Computed values

Compound & Symmetry & Functional & Remark & Formation energy [eV/atom] \\
\hline
ordered Sn1.5Si2.5Pb3 & #160 & PET-MAD-S 1.6 (machine-learned potential) & - & 0.3 \\
Mo3S5Se & #156 & r2SCAN+D3(BJ) & - & -1.0 \\
NbWRu2Rh2 & Imm2 & RPA@r2SCAN & - & 0.1 \\
Fe3Se3S & R-3m & GGA-PBEsol & doubtful & -0.3 \\